1. Rb3Ag2FeCl9 [P-3m1]: r²SCAN+U+rVV10 Ag atomic magnetic moment μ(Ag) -0.16 μ_B, Fe atomic magnetic moment μ(Fe) 3.97 μ_B